Computed values

| formula | symmetry | functional | result |
|---|---|---|---|
| UCo5 | F-43m | r2SCAN | formation energy 0.0 eV/atom |
| SnTe5 | P-3m1 | r2SCAN+rVV10 | volume 31 Å³/atom |